Calculated properties

rhombohedral Au3Bi2Cs3 (R-3m) by AMSET in r2SCAN with spin-orbit coupling => thermoelectric power from AMSET for 10¹⁹ holes/cm³ at 600 K 491 uV/K